{"compound": "tetragonal Hf3Cu2Zn", "space_group": "P4/mmm, No. 123", "method": "LDA", "DOS near EF (about ±0.2 eV) [states/eV per atom]": 1.268, "highest spin moment of any atom [μ_B]": 0.000}
{"compound": "YAuZnIn", "space_group": "F-43m", "system": "on the lattice of ScAuZnIn", "method": "r²SCAN+rVV10", "DOS near EF (about ±0.2 eV) [states/eV per atom]": 0.257, "mean magnitude of the group velocity on the Fermi surface [10⁵ m/s]": 10.33}
{"compound": "tetragonal MgRu2B2", "space_group": "P4/mbm, No. 127", "method": "HSE03", "DOS near EF (about ±0.2 eV) [states/eV per atom]": 0.242}
{"compound": "tetragonal Ba2Sn", "space_group": "I4/mmm, No. 139", "method": "HSE06", "remark": "doubtful: it relaxed to a cell whose proportions differ from the given one's by over 8%", "DOS near EF (about ±0.2 eV) [states/eV per atom]": 0.754, "mean magnitude of the group velocity on the Fermi surface [10⁵ m/s]": 5.165}
{"compound": "tetragonal Nb2VRh", "space_group": "P4/mmm, No. 123", "method": "WC", "DOS near EF (about ±0.2 eV) [states/eV per atom]": 0.898, "mean magnitude of the group velocity on the Fermi surface [10⁵ m/s]": 2.920}
{"compound": "cubic Pd3In", "space_group": "Pm-3m, No. 221", "method": "HSE06", "DOS near EF (about ±0.2 eV) [states/eV per atom]": 0.417, "mean magnitude of the group velocity on the Fermi surface [10⁵ m/s]": 6.505}
{"compound": "orthorhombic TiRuAgPt", "space_group": "Pmmm, No. 47", "method": "AM05", "DOS near EF (about ±0.2 eV) [states/eV per atom]": 0.875, "mean magnitude of the group velocity on the Fermi surface [10⁵ m/s]": 2.837}
{"compound": "trigonal Sc2Zr3N4", "space_group": "P-3m1, No. 164", "method": "optB88-vdW", "remark": "doubtful", "DOS near EF (about ±0.2 eV) [states/eV per atom]": 0.395}
{"compound": "cubic MoMn2Al", "space_group": "Fm-3m, No. 225", "system": "-1.5% biaxial strain in the (001) plane", "method": "LAK", "remark": "doubtful", "DOS near EF (about ±0.2 eV) [states/eV per atom]": 0.421, "mean magnitude of the group velocity on the Fermi surface [10⁵ m/s]": 3.405, "electron spin polarization in an energy window around EF [%]": -26.00, "highest spin moment of any atom [μ_B]": 3.651, "strain energy [meV/atom]": 2.976, "avg. in-plane stress (+ = tension) [GPa]": -2.093}
{"compound": "monoclinic Ca3CoC4", "space_group": "C2/m, No. 12", "system": "-1% biaxial strain in the (100) plane", "method": "HSE06", "DOS near EF (about ±0.2 eV) [states/eV per atom]": 0.216}
{"compound": "hexagonal NbAuAl", "space_group": "P-6m2, No. 187", "system": "on the lattice of HfAuAl", "method": "GAM", "DOS near EF (about ±0.2 eV) [states/eV per atom]": 0.721, "mean magnitude of the group velocity on the Fermi surface [10⁵ m/s]": 2.419, "Drude plasma energy ħω_p averaged over directions [eV]": 2.620, "intraband plasma frequency ωp (E ∥ ab) [eV]": 2.666, "c-axis Drude plasma frequency [eV]": 2.525, "mean ρ0 × λ over crystal directions [10⁻¹⁶ Ω m²]": 18.10}
{"compound": "Au2Ge2BiSb", "space_group": "Pm", "system": "+1% uniaxial strain along [001]", "method": "WC", "DOS near EF (about ±0.2 eV) [states/eV per atom]": 0.460}
{"compound": "MoNi2Ga", "space_group": "P4/mmm", "system": "on the lattice of MoNi2Al", "method": "HSE06", "DOS near EF (about ±0.2 eV) [states/eV per atom]": 0.532}
{"compound": "In3Al2NAs4", "space_group": "R3m", "system": "on the lattice of In3Al2NP4", "method": "rSCAN", "DOS near EF (about ±0.2 eV) [states/eV per atom]": 0.043}
{"compound": "AgCuAl", "space_group": "P-3m1", "method": "PBEsol", "DOS near EF (about ±0.2 eV) [states/eV per atom]": 0.225, "elastic constant C11 [GPa]": 207.1, "elastic constant C12 [GPa]": 109.7, "elastic constant C13 [GPa]": 75.64, "elastic constant C33 [GPa]": 236.1, "elastic constant C44 [GPa]": 26.89}
{"compound": "tetragonal LaPtSi", "space_group": "I41md, No. 109", "system": "-1% biaxial strain in the (001) plane", "method": "PBEsol", "DOS near EF (about ±0.2 eV) [states/eV per atom]": 0.638, "strain energy [meV/atom]": 2.122, "avg. in-plane stress (+ = tension) [GPa]": -1.546}
{"compound": "TiN", "space_group": "Pm-3m", "method": "PBEsol", "remark": "doubtful: two programs disagree under PBEsol", "DOS near EF (about ±0.2 eV) [states/eV per atom]": 0.730}
{"compound": "cubic Ta6AlGa", "space_group": "Pm-3, No. 200", "method": "HSE06", "DOS near EF (about ±0.2 eV) [states/eV per atom]": 1.105}
{"compound": "trigonal RhAg", "space_group": "P-3m1, No. 164", "method": "HSE06", "DOS near EF (about ±0.2 eV) [states/eV per atom]": 0.629, "mean magnitude of the group velocity on the Fermi surface [10⁵ m/s]": 5.506}
{"compound": "hexagonal Zr3Nb3SiAs2", "space_group": "P-62m, No. 189", "method": "HSE06", "DOS near EF (about ±0.2 eV) [states/eV per atom]": 1.014}
{"compound": "rhombohedral WNb", "space_group": "R3, No. 146", "method": "r2SCAN", "DOS near EF (about ±0.2 eV) [states/eV per atom]": 0.837}
{"compound": "cubic HfZr3O", "space_group": "Pm-3m, No. 221", "method": "HISS", "DOS near EF (about ±0.2 eV) [states/eV per atom]": 0.534}
{"compound": "cubic Ni7Ag", "space_group": "Fm-3m, No. 225", "method": "r2SCAN", "DOS near EF (about ±0.2 eV) [states/eV per atom]": 1.175, "electron spin polarization in an energy window around EF [%]": -78.70, "highest spin moment of any atom [μ_B]": 0.823}
{"compound": "ZrAuCuZn", "space_group": "F-43m", "method": "HSEsol", "DOS near EF (about ±0.2 eV) [states/eV per atom]": 0.251, "mean magnitude of the group velocity on the Fermi surface [10⁵ m/s]": 6.474}